Calculated properties

With PBEsol ΔSCF on r2SCAN+rVV10 geometries, we obtain for a surface Mo atom (bonded to 10 Mo, and to Cl and Mo of the adsorbate; 0.1 Å above the adsorbate-free surface's top heavy atom; one of 2 alike) beside the adsorbed product of the step MoOCl4 → MoOCl3* + Cl* on bare Mo(110) surface (coverage 0.89 per nm²) (remark: its lab check passed, but had no case like this; the product may have lower forms) a BE(Mo 3d5/2) relative to the Fermi edge with single-line experimental calibration of 227.77 eV and an EB(Mo 3d5/2) − EB(substrate Mo 3d5/2) of -0.12 eV.